Calculated properties

| crystal | space group | system | functional | remark | result |
|---|---|---|---|---|---|
| CH3CHCH3* → CH3CHCH2* + H* step on a θ-CuAl2(101) slab with mixed Al/Cu termination | - | - | rev-vdW-DF2 | not checked against measurements | ΔEr (each adsorbed species calculated separately) 0.65 eV |
| bare anatase TiO2(101) | - | reaction NH3 → NH2* + H* (dissociative adsorption), 1.16 nm² surface cell | r²SCAN+rVV10 | charges from the smooth valence density | Bader net charge of the atoms supplied by the gas, at the transition state 0.16 e; total Bader charge of the incoming gas-phase atoms with the products adsorbed 0.19 e |
| interstitial H in amorphous In-Sb-O with an In/Sb atomic ratio of 5/1 | - | site-averaged | DFT-r2SCAN | a learned potential made the glass; not checked against measurements; leaves out levels buried in the valence band, so may be too shallow; some of its traps are shallow in r2SCAN, and may ionise in a larger cell | KS defect level (filled) relative to CBM, q = -1, hydroxyl configuration beside two trapped electrons -0.16 eV |
| the reaction Ta(N(CH3)2)5(NH3)* → Ta(N(CH3)2)4(NH3)* + N(CH3)2* on N-terminated ε-TaN(10-11) | - | - | RPBE//rev-vdW-DF2 | this method puts whole depositions too far uphill | ΔEr (each adsorbed species calculated separately) -1.96 eV |
| two-Si-backed N dangling-bond trap near the Si2N2O-on-Si(001) interface | - | 4.7 Å into the amorphous Si2N2O from interface 2, total charge 0, reaction: N• + H2 → N-H + H | DFT-HSE06 | one path at one site in one model; not checked against measurements | reaction energy for infinitely separated reactants and products -0.60 eV |
| HZO (HfZrO4) | Pc, no. 7 | La on the Hf site complexed with Ta on the Hf site, polar orthorhombic phase, Hf and Zr in alternate (001) planes, charge +1, spin 1/2, about C1 symmetry, nucleus: Zr with 7 O at 2.03 to 2.29 Å, 4.03 Å from the atom with the most spin | DFT-HSE06 | a lower, rearranged state exists; the isotropic part is numerically unsure by about 3 MHz; the isotropic part lacks core polarization | smallest-magnitude principal value of the ⁹¹Zr hyperfine tensor -8.54 MHz; A(⁹¹Zr) principal value (middle in magnitude) -8.73 MHz; zirconium-91 principal hyperfine coupling (largest in magnitude) -24.8 MHz |
| nitrogen on the oxygen site near the interface of a-HfO2 on a-In3GaZn2O8 | - | a-HfO2 side, 0.5 Å from interface 1, local coordination 2 Hf + 1 In + 1 Zn | DFT-HSE06 | one site in one model; this method missed its lab check | isotropic HFCC (14N) of the atom with the largest spin population, charge state +2 26.0 MHz |
| Ru(0001) with a (2×2) O adlayer at quarter-monolayer coverage in hcp hollows | - | band of the symmetric Pt-C stretch of CH3 bonded to Pt (one mode per cell) at the reacting site after the step Pt(MeCp)Me3 → C9H15Pt* + H* (Pt(MeCp)Me3 dissociates at a C-H bond of the ring's methyl), 1.0 nm² supercell | rev-vdW-DF2 | not checked against measurements; the product may have lower forms | infrared band strength per cell for out-of-plane polarisation 11 km/mol |